Calculated properties

| formula | case | method | remark | log10[uptake rate on Ru(0001) / uptake rate on Ta2O5] at 150 °C |
|---|---|---|---|---|
| bare Ru(0001) vs. a-Ta2O5 (4.7 OH/nm²) | initial uptake of tricarbonyl(trimethylenemethane)ruthenium after the inhibitor trimethoxy(propyl)silane (100 Pa; a layer with a one-molecule gap in each cell wherever it stays), precursor at 10 Pa | transition-state theory on rev-vdW-DF2//r2SCAN+rVV10 (no better than guessing on published processes) | this method missed its lab check on sticking probabilities; first steps on ideal surfaces, not a film's selectivity; one patch of a glass that a learned potential made; the slab has a lower form; this approach missed its lab check on selectivity; uptake on Ru(0001) may be too high; uptake on Ta2O5 may be too high | 11.4 |